DFT results

Crystal & Symmetry & measured & Method & Result \\
\hline
Os$_4$PrSi$_2$ & Cmmm, no. 65 & - & DFT (PBE) & ρ 13.82 g/cm3; decomposition energy ΔE$_d$ (compound minus competing phases) 18 meV/atom; density of states at the Fermi level 0.55 per eV per atom \\
FeRa$_4$O$_5$ & Cmcm, no. 63 & - & r²SCAN+U & ρ 8.03 g/cm3; decomposition energy ΔE$_d$ (compound minus competing phases) 22 meV/atom \\
MnCa$_4$O$_5$ & I4/mmm, no. 139 & - & r²SCAN+U & ρ 3.70 g/cm3; decomposition energy ΔE$_d$ (compound minus competing phases) 19 meV/atom \\
NiNa$_2$As$_2$ & Cmcm, no. 63 & - & DFT (r2SCAN) & ρ 3.83 g/cm3; decomposition energy ΔE$_d$ (compound minus competing phases) 1 meV/atom; E$_{coh}$ 2.97 eV atom⁻¹ \\
InOI & Pmmn & - & r²SCAN+rVV10 & ρ 5.91 g/cm3; decomposition energy ΔE$_d$ (compound minus competing phases) 35 meV/atom; E$_{coh}$ 3.61 eV atom⁻¹ \\
Mn$_3$YLa$_2$P$_3$O$_3$ & Pmmn, no. 59 & - & DFT (r2SCAN) & ρ 5.30 g/cm3; decomposition energy ΔE$_d$ (compound minus competing phases) 8 meV/atom; E$_{coh}$ 5.58 eV atom⁻¹ \\
FeCa$_2$O$_3$Cl & P4/nmm, no. 129 & - & DFT (r2SCAN) & ρ 3.63 g/cm3; decomposition energy ΔE$_d$ (compound minus competing phases) 2 meV/atom; E$_{coh}$ 5.27 eV atom⁻¹ \\
CrCl$_3$ & C2/m, no. 12 & CrCl3 (hexagonal): density 2.87 g/cm³ (298 K); CrCl3 (phase not stated): cohesive energy 3.19 eV per atom (heats of formation) & r²SCAN+rVV10 & ρ 2.96 g/cm3; decomposition energy ΔE$_d$ (compound minus competing phases) -301 meV/atom; E$_{coh}$ 3.51 eV atom⁻¹ \\